Calculated properties

At the r2SCAN+rVV10 level, a film of CdSe(110) [F-43m] on Gd3Ga5O12(110) [Ia-3d] shows a work of separation (WoS) of 1.27 J/m2, a minimum interfacial distance of 2.18 Å and an interface dipole of 1.62 eV.

At the r2SCAN+rVV10 level, a film of Si3N4(11-20) [P63/m] on ZnTe(110) [F-43m] shows a work of separation (WoS) of 1.17 J/m2, a minimum interfacial distance of 1.94 Å and an interface dipole of 1.89 eV.

At the r2SCAN+rVV10 level, a film of TeO2(110) [P41212] on LuNbO4(010) [C2/c] shows a work of separation (WoS) of 0.74 J/m2, a minimum interfacial distance of 2.03 Å and an interface dipole of -1.45 eV.

At the r2SCAN+rVV10 level, a film of Ga(001) [Cmce] on Nb3Si2(111) [P4/mbm] shows a work of separation (WoS) of 3.04 J/m2, a minimum interfacial distance of 2.57 Å and a contact potential difference Φ(film) − Φ(substrate) of 0.15 eV.

At the r2SCAN+rVV10 level, Fd-3m PrPt2(110) on Pbam Ru5Si3(010) shows a work of separation (WoS) of 3.94 J/m2, a minimum interfacial distance of 2.44 Å and a contact potential difference Φ(film) − Φ(substrate) of -1.30 eV.

According to r2SCAN+rVV10, a film of La2SiO5(010) [P21/c] on AgScO2(01-12) [R-3m] has a work of separation (WoS) of 1.21 J/m2, a minimum interfacial distance of 2.14 Å and an interface dipole of -0.56 eV.

At the r2SCAN+rVV10 level, a film of Cu2GeTe3(010) [Imm2] on TaNi3(010) [Pmmn] shows a work of separation (WoS) of 2.56 J/m2, a minimum interfacial distance of 2.43 Å and a contact potential difference Φ(film) − Φ(substrate) of -0.21 eV.

At the r2SCAN+rVV10 level, a film of PdHg(101) [P4/mmm] on HfO2(111) [Fm-3m] (remark: this method failed a lab check: work of separation) shows a work of separation (WoS) of 0.62 J/m2.